Computed values

At the PBE level, β-Ge3N4 (P63/m) shows a calculated band-gap energy of 2.20 eV.